Calculated properties

[r²SCAN] ReFeP [Pnma]: mean Bader atomic volume of rhenium = 13.9 Å³, mean Bader atomic volume of iron = 9.2 Å³, mean Bader atomic volume of phosphorus = 11.7 Å³